DFT results

Q: What does revPBE give for ordered CdSe0.75S0.25 (space group P-43m, No. 215)?
A: The energy of mixing from CdS and CdSe in the F-43m structure is 4.444 meV/atom.

Task: estimate the PBE result for ordered CdSe0.25S0.75 (space group P-43m, No. 215).
Answer: energy of mixing from CdS and CdSe in the F-43m structure 4.720 meV/atom